{"formula": "Li2GeS3", "sg": "No. 9", "xc": "PBEsol+D3(BJ)", "formation energy [eV per atom]": -1.0}
{"formula": "HfGeO4", "sg": "No. 166", "xc": "LAK", "formation energy [eV per atom]": -2.4}
{"formula": "TaSi2CGe2", "sg": "P3m1", "case": "-4.5% biaxial strain in the (0001) plane", "xc": "rSCAN", "density of states within about 0.4 eV of the Fermi level [states/eV per atom]": 0.365}
{"formula": "FeBr2", "sg": "No. 136", "xc": "PBE", "remark": "not the ground state; without LO-TO splitting", "highest zone-center phonon frequency [cm⁻¹]": 184}
{"formula": "WCrB8", "sg": "No. 12", "case": "(100)-plane biaxial strain: -1.5%", "xc": "PBE", "density of states within about 0.2 eV of the Fermi level [states/eV per atom]": 0.108, "energy relative to the unstrained cell [meV/atom]": 7.602, "mean in-plane stress, positive in tension [GPa]": -9.919}
{"formula": "ZnGe2O5", "sg": "No. 2", "xc": "PBEsol", "volume [Å³ per atom]": 10}
{"formula": "Sc2InN3", "sg": "No. 12", "xc": "PBEsol", "lattice constant a [Å]": 10.56, "lattice constant b [Å]": 3.221, "lattice constant c [Å]": 9.077, "density [g/cm³]": 5.859, "mean distance to the nearest neighbour [Å]": 2.230, "β of the conventional cell [°]": 115.0}
{"formula": "TaVO4", "sg": "No. 65", "case": "in the TaNbO4 lattice", "xc": "r2SCAN+rVV10", "net magnetic moment [μB per atom]": 0.3}
{"formula": "Sc5N4P", "sg": "No. 87", "xc": "PBE", "volume [Å³ per atom]": 13}
{"formula": "WMoN", "sg": "I41md", "case": "+1% uniaxial strain along [110]", "xc": "PBEsol", "mean transverse strain [%]": -0.324}
{"formula": "Nb3Ga", "sg": "No. 221", "xc": "PBEsol", "remark": "doubtful", "mean Fermi velocity [10⁵ m/s]": 3.264}
{"formula": "Nb2CN", "sg": "No. 44", "xc": "PET-OMAD-S (machine-learned potential)", "volume [Å³ per atom]": 11}